Simulation summary

HSE06//r²SCAN+rVV10 run on (0001)-oriented fluorinated wurtzite ZnO with 5.6 × 10¹⁴ bridging F/cm², after replacement of 3.7 × 10¹⁴ O/cm² with 2 F per O atom, 1.08 nm² surface cell (remark: the polar slab has an unscreened field) finished: highest occupied energy level in the top half of the slab with respect to vacuum = -8.37 eV, lowest empty level of the top half of the slab, measured from vacuum = -5.38 eV
HSE06//r²SCAN+rVV10 run on Si(100)-(2×1), with one Cl on each dimer atom, after replacing 3.4 Cl per nm² by F, 1.18 nm² cell (remark: r2SCAN+rVV10 missed its lab check on level shifts) finished: highest occupied energy level in the top half of the slab with respect to vacuum = -6.77 eV, lowest empty level of the top half of the slab, measured from vacuum = -5.07 eV
HSE06//r²SCAN+rVV10 run on 4H-SiC(0001), with one H on each top Si atom, after replacing 12.2 H per nm² by F, 0.98 nm² surface cell (remark: a rebuilt layer, which a real surface needn't reach; on the hexagonally stacked one of this polytype's two terraces; r2SCAN+rVV10 missed its lab check on level shifts) finished: highest occupied energy level in the top half of the slab with respect to vacuum = -9.31 eV, lowest empty level of the top half of the slab, measured from vacuum = -5.89 eV
r²SCAN+rVV10 run on hydroxylated α-phase Al2O3(0001) with 15.3 bridging OH per nm², after replacing 5.1 OH per nm² with F, 1.37 nm² surface cell finished: highest occupied energy level in the top half of the slab with respect to vacuum = -6.87 eV, lowest empty level of the top half of the slab, measured from vacuum = -0.51 eV
HSE06//r²SCAN+rVV10 run on AlN(10-10), with one NH2 on each top Al and one H on each top N, 0.93 nm² surface cell finished: highest occupied energy level in the top half of the slab with respect to vacuum = -5.93 eV, lowest empty level of the top half of the slab, measured from vacuum = -1.02 eV
r²SCAN+rVV10 run on rearranged form of α-cristobalite SiO2(101) with NH2, after replacing 2.5 NH2 per nm² by Cl, 1.63 nm² surface cell (remark: the surface is metastable, as it has a lower form) finished: highest occupied energy level in the top half of the slab with respect to vacuum = -6.56 eV, lowest empty level of the top half of the slab, measured from vacuum = -1.14 eV
HSE06//r²SCAN+rVV10 run on hydroxylated monoclinic HfO2(-111) with 2.3 terminal and 2.3 bridging OH per nm², after adsorption of 3.1 HF per nm², 1.31 nm² surface cell finished: highest occupied energy level in the top half of the slab with respect to vacuum = -7.79 eV, lowest empty level of the top half of the slab, measured from vacuum = -1.73 eV
HSE06//r²SCAN+rVV10 run on Si0.5Ge0.5(100)-(2×1) with one H per dimer atom, after taking up 1.6 HF per nm², 1.23 nm² surface cell (remark: a rebuilt layer, which a real surface needn't reach; one random arrangement of the alloy; r2SCAN+rVV10 missed its lab check on level shifts) finished: highest occupied energy level in the top half of the slab with respect to vacuum = -5.44 eV, lowest empty level of the top half of the slab, measured from vacuum = -3.55 eV
HSE06//r²SCAN+rVV10 run on rearranged form of amorphous Si3N4 with F and NH, after replacing 1.7 N per nm² by 3 F each, 1.16 nm² surface cell (remark: a rebuilt layer, which a real surface needn't reach; one patch of a glass that a learned potential made) finished: highest occupied energy level in the top half of the slab with respect to vacuum = -7.32 eV, lowest empty level of the top half of the slab, measured from vacuum = -1.98 eV
HSE06//r²SCAN+rVV10 run on fluorinated monoclinic ZrO2(001), with 7.5 bridging F per nm², after adsorbing 7.5 HF per nm², 1.07 nm² cell (remark: a rebuilt layer, which a real surface needn't reach) finished: highest occupied energy level in the top half of the slab with respect to vacuum = -8.84 eV, lowest empty level of the top half of the slab, measured from vacuum = -3.32 eV
HSE06//r²SCAN+rVV10 run on rearranged form of fluorinated rutile TiO2(110), with terminal F and bridging F, after replacing 3.5 O per nm² by 2 F each, 1.15 nm² surface cell (remark: a rebuilt layer, which a real surface needn't reach; sensitive to the slab's thickness) finished: highest occupied energy level in the top half of the slab with respect to vacuum = -10.40 eV, lowest empty level of the top half of the slab, measured from vacuum = -6.14 eV
r²SCAN+rVV10 run on HF-adsorbed a-InGaZnO4 (7.7 HF/nm², initially bare surface), 1.16 nm² surface cell (remark: a rebuilt layer, which a real surface needn't reach; one patch of a glass that a learned potential made) finished: highest occupied energy level in the top half of the slab with respect to vacuum = -7.13 eV, lowest empty level of the top half of the slab, measured from vacuum = -4.83 eV